Relaxed structures from a DFT study of Ti substituting for Si at the coincidence interface of Si-terminated CoSi2(111) with Si-terminated 3C-SiC(111)

They can include metastable forms and reference structures, such as a clean host or a free molecule. Learned potentials proposed many of the starting structures, and made any amorphous part.

A slab (C52Co36Si123Ti, net moment 12.7 μB), relaxed in r2SCAN with the first 53 atoms held:
212
Lattice="11.2757 0 0 -5.6379 9.765 0 0 0 33.52" pbc="T T F"
Si 0.004 0 13.895
Si 6.061 1.487 14.012
Si 0.769 2.977 14.017
Si 3.901 3.776 14.012
Si 6.963 4.503 14.012
Si -1.332 5.278 14.03
Si 1.738 5.97 14.03
Si -3.438 7.615 14.017
Si -0.395 8.283 14.03
Si 2.681 8.939 14.017
Si 2.999 0.852 14.07
Si 9.044 2.168 14.07
Si 4.882 6.745 14.07
C 9.593 0.386 14.632
C 1.181 1.268 14.632
C -0.994 3.494 14.591
C 2.13 4.197 14.561
C -3.062 5.826 14.561
C 3.115 7.154 14.591
C 6.151 8.112 14.632
C -2.11 8.883 14.591
C 0.944 9.508 14.561
C 4.352 2.074 14.696
C 7.309 2.729 14.696
C 5.264 4.963 14.696
C 0.004 6.51 14.671
Si 5.642 3.255 16.244
Si 0.004 0 16.348
Si -1.45 3.329 16.417
Si 2.08 3.745 16.365
Si -3.429 6.095 16.365
Si 3.485 6.842 16.417
Si -2.024 9.36 16.417
Si 1.361 9.69 16.365
Si 0.004 6.51 16.596
Co 0.56 2.131 16.913
Co 3.724 2.077 16.869
Co 7.621 2.183 16.869
Co 5.58 5.505 16.869
Co -4.067 8.218 16.913
Co 3.518 9.182 16.913
Co -1.726 5.23 17.536
Co 1.977 5.653 17.536
Co -0.24 8.648 17.536
Si 2.005 0.775 17.835
Si 9.608 1.346 17.835
Si 5.312 7.645 17.835
Si 5.624 1.184 17.851
Si 0.259 4.25 17.872
Si 3.857 4.306 17.851
Si 7.444 4.276 17.851
Si -2.081 7.419 17.872
Si 1.834 7.861 17.872
Si 0.004 0 6.501
Si 3.04 0.754 6.501
Si 6.074 1.503 6.509
Si 9.109 2.253 6.501
Si 0.873 3.01 6.5
Si 3.908 3.757 6.509
Si 6.944 4.505 6.509
Si -1.298 5.259 6.496
Si 1.738 6.008 6.496
Si 4.776 6.759 6.501
Si -3.462 7.508 6.5
Si -0.429 8.263 6.496
Si 2.601 9.013 6.5
C 9.542 0.498 7.092
C 1.304 1.256 7.092
C 4.339 2.004 7.105
C 7.377 2.753 7.105
C -0.865 3.507 7.09
C 2.173 4.26 7.101
C 5.21 5.009 7.105
C -3.029 5.756 7.102
C 0.004 6.51 7.09
C 3.039 7.26 7.09
C 6.079 8.011 7.092
C -2.162 8.764 7.09
C 0.868 9.514 7.101
Si 9.54 0.494 8.995
Si 1.302 1.26 8.995
Si 4.336 2.006 9.009
Si 7.377 2.749 9.009
Si -0.865 3.507 8.994
Si 2.172 4.265 9.006
Si 5.213 5.011 9.009
Si -3.024 5.756 9.006
Si 0.004 6.51 8.994
Si 3.039 7.259 8.993
Si 6.083 8.011 8.995
Si -2.162 8.765 8.994
Si 0.865 9.51 9.006
C 4.766 0.251 9.622
C 7.804 0.991 9.616
C -0.442 1.755 9.595
C 2.599 2.515 9.616
C 5.642 3.255 9.615
C 8.681 3.999 9.622
C 0.433 4.761 9.608
C 3.478 5.516 9.622
C 6.522 6.26 9.616
C -1.726 7.013 9.609
C 1.304 7.757 9.608
C 4.345 8.502 9.595
C -3.891 9.274 9.595
Si 4.756 0.255 11.525
Si 7.801 0.972 11.515
Si -0.453 1.754 11.487
Si 2.584 2.527 11.515
Si 5.642 3.255 11.508
Si 8.683 3.988 11.525
Si 0.425 4.761 11.507
Si 3.487 5.523 11.525
Si 6.54 6.268 11.515
Si -1.722 7.02 11.508
Si 1.308 7.75 11.507
Si 4.352 8.493 11.487
Si -3.887 9.284 11.487
C 0.004 0 12.039
C 3.018 0.794 12.144
C 6.059 1.499 12.122
C 9.085 2.214 12.144
C 0.83 3.007 12.112
C 3.913 3.772 12.122
C 6.954 4.494 12.122
C -1.302 5.266 12.13
C 1.734 6.001 12.13
C 4.822 6.758 12.145
C -3.442 7.547 12.112
C -0.421 8.263 12.13
C 2.625 8.976 12.112
Si 0.166 2.143 19.317
Si 3.758 2.139 19.299
Si 7.553 2.183 19.302
Si 5.621 5.446 19.3
Si -3.856 8.558 19.313
Si 3.711 8.831 19.317
Si 1.884 5.366 19.684
Si -1.916 5.468 19.681
Si 0.069 8.707 19.684
Co 1.948 0.961 20.089
Co 5.684 1.139 20.127
Co 9.48 1.198 20.088
Co -0.033 4.306 20.149
Co 3.794 4.278 20.126
Co 7.468 4.354 20.122
Co 5.509 7.604 20.089
Co -1.888 7.655 20.147
Co 1.947 7.583 20.16
Si 0.005 0 20.929
Si 7.599 0.065 20.949
Si 7.431 6.546 20.939
Si 3.816 0.045 21.017
Si 1.903 3.164 20.955
Si 5.65 3.257 20.994
Si 9.35 3.273 20.995
Si 3.779 6.445 21.008
Si 0.016 6.516 21.006
Si 1.888 1.049 22.449
Si 9.43 1.105 22.449
Si 5.684 1.089 22.477
Si -0.012 4.342 22.477
Si 3.779 4.336 22.479
Si 7.542 4.36 22.464
Si -1.872 7.575 22.472
Si 1.907 7.594 22.496
Si 5.622 7.601 22.451
Co 1.85 3.254 23.233
Co -3.76 6.526 23.221
Co 1.925 9.763 23.227
Co 5.639 9.757 23.231
Co -1.877 3.265 23.264
Co 5.697 3.277 23.273
Co 0.013 6.511 23.258
Co 3.77 6.501 23.269
Co -1.845 9.721 23.276
Si 0.002 2.164 24.049
Ti 3.774 2.157 24.102
Si 7.54 2.162 24.06
Si -1.873 5.438 24.068
Si 1.885 5.413 24.068
Si 5.65 5.432 24.062
Si -3.747 8.688 24.052
Si 0.038 8.678 24.074
Si 3.776 8.668 24.063
Si -3.745 6.511 25.544
Si -5.623 9.764 25.545
Si 1.897 9.763 25.544
Si -1.866 3.26 25.565
Si 1.857 3.269 25.583
Si 5.682 3.271 25.61
Si 0.012 6.507 25.558
Si 3.767 6.502 25.565
Si -1.858 9.72 25.607
Co -0.001 2.162 26.339
Co 7.545 2.161 26.349
Co -3.757 8.665 26.34
Co 3.768 2.168 26.428
Co -1.873 5.431 26.358
Co 1.884 5.428 26.362
Co 5.662 5.438 26.351
Co 0.037 8.666 26.367
Co 3.774 8.68 26.356
Si 1.879 1.071 26.999
Si 5.666 1.074 27.013
Si 9.413 1.075 27.007
Si 0.006 4.334 27.017
Si 7.535 4.335 27.012
Si 3.775 4.354 27.011
Si -1.861 7.599 27.021
Si 1.91 7.589 27.028
Si 5.642 7.599 27.007

A slab (C52Co36Si123Ti, net moment 12.7 μB), relaxed in r2SCAN with the first 53 atoms held:
212
Lattice="11.2757 0 0 -5.6379 9.765 0 0 0 33.52" pbc="T T F"
Si 0.004 0 13.895
Si 6.061 1.487 14.012
Si 0.769 2.977 14.017
Si 3.901 3.776 14.012
Si 6.963 4.503 14.012
Si -1.332 5.278 14.03
Si 1.738 5.97 14.03
Si -3.438 7.615 14.017
Si -0.395 8.283 14.03
Si 2.681 8.939 14.017
Si 2.999 0.852 14.07
Si 9.044 2.168 14.07
Si 4.882 6.745 14.07
C 9.593 0.386 14.632
C 1.181 1.268 14.632
C -0.994 3.494 14.591
C 2.13 4.197 14.561
C -3.062 5.826 14.561
C 3.115 7.154 14.591
C 6.151 8.112 14.632
C -2.11 8.883 14.591
C 0.944 9.508 14.561
C 4.352 2.074 14.696
C 7.309 2.729 14.696
C 5.264 4.963 14.696
C 0.004 6.51 14.671
Si 5.642 3.255 16.244
Si 0.004 0 16.348
Si -1.45 3.329 16.417
Si 2.08 3.745 16.365
Si -3.429 6.095 16.365
Si 3.485 6.842 16.417
Si -2.024 9.36 16.417
Si 1.361 9.69 16.365
Si 0.004 6.51 16.596
Co 0.56 2.131 16.913
Co 3.724 2.077 16.869
Co 7.621 2.183 16.869
Co 5.58 5.505 16.869
Co -4.067 8.218 16.913
Co 3.518 9.182 16.913
Co -1.726 5.23 17.536
Co 1.977 5.653 17.536
Co -0.24 8.648 17.536
Si 2.005 0.775 17.835
Si 9.608 1.346 17.835
Si 5.312 7.645 17.835
Si 5.624 1.184 17.851
Si 0.259 4.25 17.872
Si 3.857 4.306 17.851
Si 7.444 4.276 17.851
Si -2.081 7.419 17.872
Si 1.834 7.861 17.872
Si 0.004 0 6.501
Si 3.04 0.754 6.501
Si 6.073 1.503 6.509
Si 9.109 2.253 6.501
Si 0.872 3.01 6.5
Si 3.908 3.757 6.509
Si 6.943 4.505 6.509
Si -1.298 5.259 6.496
Si 1.738 6.008 6.496
Si 4.776 6.759 6.501
Si -3.462 7.508 6.5
Si -0.429 8.264 6.496
Si 2.601 9.013 6.5
C 9.542 0.498 7.093
C 1.304 1.256 7.093
C 4.339 2.004 7.105
C 7.377 2.752 7.105
C -0.865 3.507 7.09
C 2.173 4.26 7.102
C 5.209 5.009 7.105
C -3.03 5.757 7.102
C 0.004 6.51 7.09
C 3.039 7.26 7.09
C 6.079 8.012 7.093
C -2.163 8.764 7.091
C 0.868 9.514 7.102
Si 9.54 0.495 8.996
Si 1.302 1.26 8.996
Si 4.335 2.006 9.009
Si 7.377 2.749 9.009
Si -0.866 3.507 8.994
Si 2.171 4.265 9.006
Si 5.213 5.011 9.009
Si -3.025 5.756 9.006
Si 0.004 6.51 8.994
Si 3.039 7.259 8.994
Si 6.083 8.012 8.996
Si -2.162 8.765 8.994
Si 0.864 9.51 9.006
C 4.766 0.251 9.622
C 7.804 0.991 9.616
C -0.442 1.755 9.596
C 2.599 2.515 9.616
C 5.642 3.255 9.615
C 8.681 3.999 9.622
C 0.433 4.761 9.609
C 3.478 5.516 9.622
C 6.522 6.26 9.616
C -1.726 7.013 9.609
C 1.304 7.757 9.608
C 4.344 8.502 9.596
C -3.891 9.274 9.595
Si 4.756 0.255 11.525
Si 7.801 0.972 11.515
Si -0.453 1.754 11.487
Si 2.584 2.527 11.515
Si 5.642 3.255 11.508
Si 8.683 3.988 11.525
Si 0.425 4.761 11.508
Si 3.486 5.523 11.525
Si 6.539 6.268 11.515
Si -1.722 7.02 11.508
Si 1.308 7.75 11.507
Si 4.351 8.493 11.487
Si -3.887 9.284 11.487
C 0.004 0 12.039
C 3.018 0.794 12.144
C 6.059 1.5 12.122
C 9.085 2.214 12.144
C 0.829 3.008 12.112
C 3.913 3.772 12.122
C 6.954 4.494 12.122
C -1.302 5.266 12.13
C 1.734 6.001 12.13
C 4.822 6.758 12.144
C -3.442 7.547 12.112
C -0.421 8.263 12.13
C 2.625 8.976 12.112
Si 0.167 2.137 19.314
Si 3.755 2.136 19.303
Si 7.554 2.181 19.304
Si 5.615 5.449 19.303
Si -3.865 8.555 19.314
Si 3.708 8.837 19.314
Si 1.869 5.363 19.685
Si -1.924 5.466 19.686
Si 0.061 8.7 19.686
Co 1.946 0.955 20.084
Co 5.682 1.134 20.125
Co 9.482 1.204 20.084
Co 3.784 4.28 20.124
Co 7.457 4.35 20.125
Co 5.497 7.606 20.084
Co -0.041 4.293 20.152
Co 1.943 7.58 20.151
Co -1.895 7.656 20.152
Si 0.004 0 20.941
Si 7.598 0.065 20.938
Si 1.901 3.155 20.938
Si 7.425 6.544 20.938
Si 3.814 0.042 21.008
Si 5.641 3.255 20.959
Si 9.337 3.279 21.006
Si 3.772 6.444 21.006
Si 0.003 6.51 21.011
Si 1.891 1.046 22.446
Si 9.432 1.107 22.446
Si 5.606 7.607 22.446
Si 5.655 1.092 22.475
Si 0.002 4.325 22.491
Si 3.765 4.324 22.474
Si 7.508 4.345 22.475
Si -1.885 7.604 22.491
Si 1.897 7.597 22.491
Co 7.546 0.009 23.21
Co 1.882 3.229 23.211
Co 5.643 3.254 23.236
Co 7.501 6.524 23.21
Co -1.884 3.275 23.269
Co 0.005 6.509 23.26
Co 3.749 6.489 23.269
Co -5.632 9.764 23.251
Co -1.85 9.762 23.27
Si 3.763 2.161 24.048
Si 7.53 2.172 24.047
Si 5.636 5.429 24.047
Si -0.004 2.173 24.059
Si -1.891 5.447 24.06
Si 1.871 5.399 24.061
Si -3.746 8.684 24.06
Si 0.033 8.681 24.061
Si 3.765 8.669 24.06
Si 7.542 0.022 25.516
Si 1.894 3.224 25.516
Si 5.642 3.254 25.539
Si 7.492 6.515 25.516
Si -1.869 3.277 25.566
Si 0.006 6.508 25.551
Si 3.74 6.502 25.566
Si -1.857 9.747 25.567
Ti 0.005 -0.001 25.745
Co 3.785 2.171 26.337
Co 7.509 2.187 26.335
Co 5.633 5.404 26.335
Co 0.021 2.241 26.381
Co 1.875 5.364 26.364
Co -1.92 5.462 26.362
Co -3.7 8.629 26.381
Co 0.061 8.699 26.364
Co 3.693 8.657 26.382
Si 1.969 1.109 27.025
Si 5.651 1.094 27.001
Si 9.336 1.144 27.026
Si 3.77 4.327 27.002
Si 7.51 4.34 27
Si -0.054 4.436 27.048
Si 1.83 7.495 27.048
Si 5.624 7.507 27.024
Si -1.762 7.596 27.047
